Simulation summary

## (101) surface of α-cristobalite SiO2 with 4.9 Q³ silanols/nm², band of the antisymmetric C-H stretch of CH3 bonded to C (2 modes per cell) at the reacting site after the step O-H* + Si(nPr)(OMe)3 → O-Si(nPr)(OMe)2* + MeOH, lateral cell size 1.6 nm²
r²SCAN+rVV10 results
remark: the product may have lower forms
⟨d⟩ of the stretching bonds: 1.094 angstrom
Cartesian harmonic force constant k coupling the two atoms along their bond: 29.6 eV/Å²

## otherwise H-terminated Si(110), band of the Si-Cl stretch of Cl bonded to Si (mixed with the motion of the slab's own bonds; 2 modes per cell) at the reacting site after the step SiH2Cl2(g) → SiH2Cl* + Cl* (at two bonded surface atoms (bare Si and bare Si)), lateral cell size 1.3 nm²
rev-vdW-DF2 results
remark: the product may have lower forms
⟨d⟩ of the stretching bonds: 2.087 angstrom

## (0001) surface of β-Si3N4 bearing 6.0 NH2 and 6.0 NH per square nanometer, band of the antisymmetric Si-H stretch of SiH3 bonded to N (one mode per cell) at the reacting site after the step N-H* + SiH3(NiPr2) → N-SiH3* + HNiPr2, lateral cell size 1.5 nm²
DFT-PBEsol results
remark: the product may have lower forms
⟨d⟩ of the stretching bonds: 1.506 angstrom